When Ge on C's site next to interstitial C in C in Fd-3m (in its lowest form at each charge) is calculated with DFT-HSE06, the change in defect formation energy at -1.5% volumetric strain under hydrostatic deformation, charge state +1, Fermi level at the VBM is 934 meV, the change in defect formation energy at +1.5% volumetric strain under hydrostatic deformation, charge state +1, Fermi level at the VBM is -910 meV, the change in defect formation energy at -2% biaxial strain in the (001) plane, most favorable orientation, charge state +1, Fermi level at the VBM is 1684 meV, the change in defect formation energy at +2% biaxial strain in the (001) plane, most favorable orientation, charge state +1, Fermi level at the VBM is -2324 meV, the formation enthalpy change of the defect in charge state +1 with uniaxial loading along [110] to -1% strain, preferred orientation, Fermi energy at the valence-band edge is 379 meV and the formation enthalpy change of the defect in charge state +1 with uniaxial loading along [110] to +1% strain, preferred orientation, Fermi energy at the valence-band edge is -607 meV.

We ran DFT-HSE06 on Al on Si's site next to Al on Si's site in Si2N2O in Cmc21 (in its lowest form at each charge) (remark: the supercell may bias an open shell's anisotropy; not checked against measurements) and found that its change in defect formation energy at -1.5% volumetric strain under hydrostatic deformation, charge state -1, Fermi level at the VBM is 193 meV, its change in defect formation energy at +1.5% volumetric strain under hydrostatic deformation, charge state -1, Fermi level at the VBM is -202 meV, its E_form(ε_biax = -2%) − E_form(ε_biax = 0), (001) plane, q = -1, E_F = E_V is 382 meV, its E_form(ε_biax = +2%) − E_form(ε_biax = 0), (001) plane, q = -1, E_F = E_V is -471 meV, its ΔE^f (q = -1, E_F = E_v, σ ∥ [100], ε = -1%) is 110 meV and its ΔE^f (q = -1, E_F = E_v, σ ∥ [100], ε = +1%) is -123 meV.

We ran DFT-HSE06 on substitutional P on the Si site paired with substitutional P on the Si site (P_Si–P_Si) in HfSiO4 in I4_1/amd (minimum-energy configuration at every charge state) (remark: the pair may not be bound; not checked against measurements) and found that its change in defect formation energy at -1.5% volumetric strain under hydrostatic deformation, charge state +2, Fermi level at the VBM is -58 meV, its change in defect formation energy at +1.5% volumetric strain under hydrostatic deformation, charge state +2, Fermi level at the VBM is 55 meV, its E_form(ε_biax = -2%) − E_form(ε_biax = 0), (001) plane, q = +2, E_F = E_V is 1 meV, its E_form(ε_biax = +2%) − E_form(ε_biax = 0), (001) plane, q = +2, E_F = E_V is -54 meV, its formation enthalpy change of the defect in charge state +2 with uniaxial loading along [100] to -1% strain, preferred orientation, Fermi energy at the valence-band edge is 5 meV and its formation enthalpy change of the defect in charge state +2 with uniaxial loading along [100] to +1% strain, preferred orientation, Fermi energy at the valence-band edge is -12 meV.

We ran DFT-HSE06 on Hf on Y's site next to interstitial O in cubic Y2O3 in Ia-3 (in its lowest form at each charge) (remark: not checked against measurements) and found that its change in defect formation energy at -1.5% volumetric strain under hydrostatic deformation, charge state +1, Fermi level at the VBM is 2 meV, its change in defect formation energy at +1.5% volumetric strain under hydrostatic deformation, charge state +1, Fermi level at the VBM is -1 meV, its change in defect formation energy at -2% biaxial strain in the (001) plane, most favorable orientation, charge state +1, Fermi level at the VBM is -35 meV, its change in defect formation energy at +2% biaxial strain in the (001) plane, most favorable orientation, charge state +1, Fermi level at the VBM is -20 meV, its formation enthalpy change of the defect in charge state +1 with uniaxial loading along [110] to -1% strain, preferred orientation, Fermi energy at the valence-band edge is -39 meV and its formation enthalpy change of the defect in charge state +1 with uniaxial loading along [110] to +1% strain, preferred orientation, Fermi energy at the valence-band edge is -52 meV.

When Hf on La's site next to interstitial H in hexagonal La2O3 in P-3m1 (in its lowest form at each charge) is calculated with DFT-HSE06 (remark: not checked against measurements), the change in defect formation energy at -1.5% volumetric strain under hydrostatic deformation, charge state +2, Fermi level at the VBM is 40 meV, the change in defect formation energy at +1.5% volumetric strain under hydrostatic deformation, charge state +2, Fermi level at the VBM is -49 meV, the E_form(ε_biax = -2%) − E_form(ε_biax = 0), (001) plane, q = +2, E_F = E_V is -78 meV, the E_form(ε_biax = +2%) − E_form(ε_biax = 0), (001) plane, q = +2, E_F = E_V is 211 meV, the formation enthalpy change of the defect in charge state +2 with uniaxial loading along [100] to -1% strain, preferred orientation, Fermi energy at the valence-band edge is 32 meV and the formation enthalpy change of the defect in charge state +2 with uniaxial loading along [100] to +1% strain, preferred orientation, Fermi energy at the valence-band edge is -1 meV.

We ran DFT-HSE06 on Se on P's site next to interstitial H in zinc-blende InP in F-43m (in its lowest form at each charge) and found that its ΔE^f (q = 0, hydrostatic, ΔV/V_0 = -1.5%) is 68 meV, its ΔE^f (q = 0, hydrostatic, ΔV/V_0 = +1.5%) is -68 meV, its formation energy shift for q = 0 under -2% in-plane biaxial strain on (001), energetically preferred orientation is 86 meV, its formation energy shift for q = 0 under +2% in-plane biaxial strain on (001), energetically preferred orientation is -82 meV, its E_form(ε = -1%) − E_form(ε = 0), uniaxial σ ∥ [110], q = 0, lowest-energy orientation is 19 meV and its E_form(ε = +1%) − E_form(ε = 0), uniaxial σ ∥ [110], q = 0, lowest-energy orientation is -24 meV.

When In on Si's site next to Zn on Si's site in diamond cubic Si in Fd-3m (in its lowest form at each charge) is calculated with DFT-HSE06, the ΔE^f (q = 0, hydrostatic, ΔV/V_0 = -1.5%) is 131 meV, the ΔE^f (q = 0, hydrostatic, ΔV/V_0 = +1.5%) is -134 meV, the formation energy shift for q = 0 under -2% in-plane biaxial strain on (001), energetically preferred orientation is 80 meV, the formation energy shift for q = 0 under +2% in-plane biaxial strain on (001), energetically preferred orientation is -310 meV, the E_form(ε = -1%) − E_form(ε = 0), uniaxial σ ∥ [110], q = 0, lowest-energy orientation is -21 meV and the E_form(ε = +1%) − E_form(ε = 0), uniaxial σ ∥ [110], q = 0, lowest-energy orientation is -135 meV.

When substitutional Al on the Zn site paired with substitutional Al on the Zn site (Al_Zn–Al_Zn) in ZnTe in F-43m (minimum-energy configuration at every charge state) is calculated with DFT-HSE06 (remark: not checked against measurements), the ΔE^f (q = 0, hydrostatic, ΔV/V_0 = -1.5%) is 25 meV, the ΔE^f (q = 0, hydrostatic, ΔV/V_0 = +1.5%) is -30 meV, the formation energy shift for q = 0 under -2% in-plane biaxial strain on (001), energetically preferred orientation is -18 meV, the formation energy shift for q = 0 under +2% in-plane biaxial strain on (001), energetically preferred orientation is -59 meV, the E_form(ε = -1%) − E_form(ε = 0), uniaxial σ ∥ [110], q = 0, lowest-energy orientation is -12 meV and the E_form(ε = +1%) − E_form(ε = 0), uniaxial σ ∥ [110], q = 0, lowest-energy orientation is -32 meV.

We ran DFT-HSE06 on substitutional Be on the Ga site paired with substitutional Te on the As site (Be_Ga–Te_As) in CuAu-I ordered InGaAs2 (atomically ordered alloy, global-minimum geometry for each charge state q) (remark: not checked against measurements) and found that its ΔE^f (q = 0, hydrostatic, ΔV/V_0 = -1.5%) is -8 meV, its ΔE^f (q = 0, hydrostatic, ΔV/V_0 = +1.5%) is 6 meV, its formation enthalpy change of the defect in charge state 0 with -2% equibiaxial strain in the (001) plane is -15 meV, its formation enthalpy change of the defect in charge state 0 with +2% equibiaxial strain in the (001) plane is 7 meV, its change in defect formation energy at -1% strain under uniaxial stress along [100] of the tetragonal cell for charge state 0, most favorable orientation is -12 meV and its change in defect formation energy at +1% strain under uniaxial stress along [100] of the tetragonal cell for charge state 0, most favorable orientation is -7 meV.

When substitutional Be on the Ga site paired with an As monovacancy (Be_Ga–V_As) in cubic GaAs (minimum-energy configuration at every charge state) is calculated with DFT-HSE06, the ΔE^f (q = 0, hydrostatic, ΔV/V_0 = -1.5%) is -137 meV, the ΔE^f (q = 0, hydrostatic, ΔV/V_0 = +1.5%) is 118 meV, the formation energy shift for q = 0 under -2% in-plane biaxial strain on (001), energetically preferred orientation is -371 meV, the formation energy shift for q = 0 under +2% in-plane biaxial strain on (001), energetically preferred orientation is 93 meV, the E_form(ε = -1%) − E_form(ε = 0), uniaxial σ ∥ [110], q = 0, lowest-energy orientation is -149 meV and the E_form(ε = +1%) − E_form(ε = 0), uniaxial σ ∥ [110], q = 0, lowest-energy orientation is 4 meV.

When substitutional Zn on the In site paired with substitutional Zr on the In site (Zn_In–Zr_In) in cubic In2O3 (minimum-energy configuration at every charge state) is calculated with DFT-HSE06 (remark: not checked against measurements), the ΔE^f (q = 0, hydrostatic, ΔV/V_0 = -1.5%) is -76 meV, the ΔE^f (q = 0, hydrostatic, ΔV/V_0 = +1.5%) is 71 meV, the formation energy shift for q = 0 under -2% in-plane biaxial strain on (001), energetically preferred orientation is -134 meV, the formation energy shift for q = 0 under +2% in-plane biaxial strain on (001), energetically preferred orientation is 61 meV, the E_form(ε = -1%) − E_form(ε = 0), uniaxial σ ∥ [110], q = 0, lowest-energy orientation is -31 meV and the E_form(ε = +1%) − E_form(ε = 0), uniaxial σ ∥ [110], q = 0, lowest-energy orientation is 11 meV.

We ran DFT-PBEsol on substitutional Fe on the Ta site (Fe_Ta) in rock-salt TaC (remark: not checked against measurements) and found that its change in defect formation energy at -1.5% volumetric strain under hydrostatic deformation is -88 meV, its change in defect formation energy at +1.5% volumetric strain under hydrostatic deformation is 75 meV, its change in defect formation energy at +2% biaxial strain in the (001) plane is 107 meV, its change in defect formation energy at -1% strain under uniaxial stress along [100] is -51 meV and its change in defect formation energy at +1% strain under uniaxial stress along [100] is 27 meV.

We ran DFT-HSE06 on substitutional Be on the B site paired with substitutional C on the N site (Be_B–C_N) in BN in F-43m (minimum-energy configuration at every charge state) (remark: not checked against measurements) and found that its ΔE^f (q = 0, hydrostatic, ΔV/V_0 = -1.5%) is 187 meV, its ΔE^f (q = 0, hydrostatic, ΔV/V_0 = +1.5%) is -187 meV, its formation energy shift for q = 0 under -2% in-plane biaxial strain on (001), energetically preferred orientation is 331 meV, its formation energy shift for q = 0 under +2% in-plane biaxial strain on (001), energetically preferred orientation is -428 meV, its E_form(ε = -1%) − E_form(ε = 0), uniaxial σ ∥ [110], q = 0, lowest-energy orientation is 54 meV and its E_form(ε = +1%) − E_form(ε = 0), uniaxial σ ∥ [110], q = 0, lowest-energy orientation is -126 meV.

We ran DFT-HSE06 on substitutional Nb on the Zr site paired with substitutional Sc on the Zr site (Nb_Zr–Sc_Zr) in baddeleyite (ZrO2) (minimum-energy configuration at every charge state) (remark: not checked against measurements) and found that its ΔE^f (q = 0, hydrostatic, ΔV/V_0 = -1.5%) is -84 meV, its ΔE^f (q = 0, hydrostatic, ΔV/V_0 = +1.5%) is 80 meV, its formation enthalpy change of the defect in charge state 0 with -2% equibiaxial strain in the (001) plane is -190 meV, its formation enthalpy change of the defect in charge state 0 with +2% equibiaxial strain in the (001) plane is 145 meV, its ΔE_f (q = 0) at -1% strain under uniaxial stress along [100] is -25 meV and its ΔE_f (q = 0) at +1% strain under uniaxial stress along [100] is 26 meV.

When substitutional C on the O site paired with substitutional Zn on the Ga site (C_O–Zn_Ga) in beta-Ga2O3 in C2/m (minimum-energy configuration at every charge state) is calculated with DFT-HSE06 (remark: the pair may not be bound; not checked against measurements), the change in defect formation energy at -1.5% volumetric strain under hydrostatic deformation, charge state -1, Fermi level at the VBM is 155 meV, the change in defect formation energy at +1.5% volumetric strain under hydrostatic deformation, charge state -1, Fermi level at the VBM is -154 meV, the E_form(ε_biax = -2%) − E_form(ε_biax = 0), (001) plane, q = -1, E_F = E_V is 626 meV, the E_form(ε_biax = +2%) − E_form(ε_biax = 0), (001) plane, q = -1, E_F = E_V is -720 meV, the ΔE^f (q = -1, E_F = E_v, σ ∥ [100], ε = -1%) is 114 meV and the ΔE^f (q = -1, E_F = E_v, σ ∥ [100], ε = +1%) is -112 meV.

We ran DFT-HSE06 on substitutional O on the F site paired with interstitial F (O_F–F_i) in fluorite CaF2 (minimum-energy configuration at every charge state) (remark: the spin is unsure; not checked against measurements) and found that its ΔE^f (q = 0, hydrostatic, ΔV/V_0 = -1.5%) is 75 meV, its ΔE^f (q = 0, hydrostatic, ΔV/V_0 = +1.5%) is -73 meV, its formation energy shift for q = 0 under -2% in-plane biaxial strain on (001), energetically preferred orientation is 146 meV, its formation energy shift for q = 0 under +2% in-plane biaxial strain on (001), energetically preferred orientation is -147 meV, its E_form(ε = -1%) − E_form(ε = 0), uniaxial σ ∥ [110], q = 0, lowest-energy orientation is 7 meV and its E_form(ε = +1%) − E_form(ε = 0), uniaxial σ ∥ [110], q = 0, lowest-energy orientation is -30 meV.

We ran DFT-HSE06 on substitutional F on the C site paired with Si on the C site (F_C–Si_C) in 4H-SiC (minimum-energy configuration at every charge state) (remark: not checked against measurements) and found that its change in defect formation energy at -1.5% volumetric strain under hydrostatic deformation, charge state +1, Fermi level at the VBM is 400 meV, its change in defect formation energy at +1.5% volumetric strain under hydrostatic deformation, charge state +1, Fermi level at the VBM is -394 meV, its E_form(ε_biax = -2%) − E_form(ε_biax = 0), (001) plane, q = +1, E_F = E_V is 852 meV, its E_form(ε_biax = +2%) − E_form(ε_biax = 0), (001) plane, q = +1, E_F = E_V is -754 meV, its formation enthalpy change of the defect in charge state +1 with uniaxial loading along [100] to -1% strain, preferred orientation, Fermi energy at the valence-band edge is 53 meV and its formation enthalpy change of the defect in charge state +1 with uniaxial loading along [100] to +1% strain, preferred orientation, Fermi energy at the valence-band edge is -232 meV.

When substitutional Sn on the Si site paired with Li in an interstitial position (Sn_Si–Li_i) in low quartz (SiO2) (minimum-energy configuration at every charge state) is calculated with DFT-HSE06 (remark: not checked against measurements), the change in defect formation energy at -1.5% volumetric strain under hydrostatic deformation, charge state +1, Fermi level at the VBM is 51 meV, the change in defect formation energy at +1.5% volumetric strain under hydrostatic deformation, charge state +1, Fermi level at the VBM is -42 meV, the E_form(ε_biax = -2%) − E_form(ε_biax = 0), (001) plane, q = +1, E_F = E_V is 167 meV, the E_form(ε_biax = +2%) − E_form(ε_biax = 0), (001) plane, q = +1, E_F = E_V is -127 meV, the formation enthalpy change of the defect in charge state +1 with uniaxial loading along [100] to -1% strain, preferred orientation, Fermi energy at the valence-band edge is -5 meV and the formation enthalpy change of the defect in charge state +1 with uniaxial loading along [100] to +1% strain, preferred orientation, Fermi energy at the valence-band edge is -46 meV.

We ran DFT-HSE06 on substitutional N paired with substitutional Si (N_Ge–Si_Ge) in Ge-I (minimum-energy configuration at every charge state) and found that its change in defect formation energy at -1.5% volumetric strain under hydrostatic deformation, charge state +1, Fermi level at the VBM is -205 meV.

We ran DFT-HSE06 on substitutional Al on the Mg site paired with a Mg monovacancy (Al_Mg–V_Mg) in rock-salt MgO (minimum-energy configuration at every charge state) (remark: the supercell may bias an open shell's anisotropy; not checked against measurements) and found that its change in defect formation energy at -1.5% volumetric strain under hydrostatic deformation, charge state +1, Fermi level at the VBM is -36 meV, its change in defect formation energy at +1.5% volumetric strain under hydrostatic deformation, charge state +1, Fermi level at the VBM is 27 meV, its change in defect formation energy at -2% biaxial strain in the (001) plane, most favorable orientation, charge state +1, Fermi level at the VBM is -75 meV, its change in defect formation energy at +2% biaxial strain in the (001) plane, most favorable orientation, charge state +1, Fermi level at the VBM is 8 meV, its formation enthalpy change of the defect in charge state +1 with uniaxial loading along [110] to -1% strain, preferred orientation, Fermi energy at the valence-band edge is 2 meV and its formation enthalpy change of the defect in charge state +1 with uniaxial loading along [110] to +1% strain, preferred orientation, Fermi energy at the valence-band edge is 31 meV.

When substitutional Mg on the Si site paired with Si on the N site (Mg_Si–Si_N) in β-Si3N4 in P6_3/m (minimum-energy configuration at every charge state) is calculated with DFT-HSE06 (remark: not checked against measurements), the change in defect formation energy at -1.5% volumetric strain under hydrostatic deformation, charge state +1, Fermi level at the VBM is 48 meV, the change in defect formation energy at +1.5% volumetric strain under hydrostatic deformation, charge state +1, Fermi level at the VBM is -69 meV, the E_form(ε_biax = -2%) − E_form(ε_biax = 0), (001) plane, q = +1, E_F = E_V is 276 meV, the E_form(ε_biax = +2%) − E_form(ε_biax = 0), (001) plane, q = +1, E_F = E_V is -452 meV, the formation enthalpy change of the defect in charge state +1 with uniaxial loading along [100] to -1% strain, preferred orientation, Fermi energy at the valence-band edge is 0 meV and the formation enthalpy change of the defect in charge state +1 with uniaxial loading along [100] to +1% strain, preferred orientation, Fermi energy at the valence-band edge is -109 meV.

We ran DFT-HSE06 on substitutional N on the P site paired with substitutional Si on the Ga site (N_P–Si_Ga) in zinc-blende GaP in F-43m (minimum-energy configuration at every charge state) (remark: not checked against measurements) and found that its ΔE^f (q = 0, hydrostatic, ΔV/V_0 = -1.5%) is -207 meV, its ΔE^f (q = 0, hydrostatic, ΔV/V_0 = +1.5%) is 196 meV, its formation energy shift for q = 0 under -2% in-plane biaxial strain on (001), energetically preferred orientation is -358 meV, its formation energy shift for q = 0 under +2% in-plane biaxial strain on (001), energetically preferred orientation is 266 meV and its E_form(ε = -1%) − E_form(ε = 0), uniaxial σ ∥ [110], q = 0, lowest-energy orientation is -83 meV.

When substitutional Zn on the Al site paired with substitutional Zn on the Al site (Zn_Al–Zn_Al) in alpha-Al2O3 (minimum-energy configuration at every charge state) is calculated with DFT-HSE06 (remark: the supercell may bias an open shell's anisotropy; not checked against measurements), the ΔE^f (q = 0, hydrostatic, ΔV/V_0 = -1.5%) is 244 meV, the ΔE^f (q = 0, hydrostatic, ΔV/V_0 = +1.5%) is -248 meV, the formation enthalpy change of the defect in charge state 0 with -2% equibiaxial strain in the (001) plane is 475 meV, the formation enthalpy change of the defect in charge state 0 with +2% equibiaxial strain in the (001) plane is -557 meV, the E_form(ε = -1%) − E_form(ε = 0), uniaxial σ ∥ [100], q = 0, lowest-energy orientation is 69 meV and the E_form(ε = +1%) − E_form(ε = 0), uniaxial σ ∥ [100], q = 0, lowest-energy orientation is -110 meV.

When substitutional Sc on the Sn site (Sc_Sn) in tetragonal rutile SnO2 (minimum-energy configuration at every charge state) is calculated with DFT-HSE06 (remark: the supercell may bias an open shell's anisotropy; not checked against measurements), the change in defect formation energy at -1.5% volumetric strain under hydrostatic deformation, charge state +1, Fermi level at the VBM is 81 meV, the change in defect formation energy at +1.5% volumetric strain under hydrostatic deformation, charge state +1, Fermi level at the VBM is -84 meV, the E_form(ε_biax = -2%) − E_form(ε_biax = 0), (001) plane, q = +1, E_F = E_V is 122 meV, the E_form(ε_biax = +2%) − E_form(ε_biax = 0), (001) plane, q = +1, E_F = E_V is -142 meV, the ΔE^f (q = +1, E_F = E_v, σ ∥ [100], ε = -1%) is 8 meV and the ΔE^f (q = +1, E_F = E_v, σ ∥ [100], ε = +1%) is -17 meV.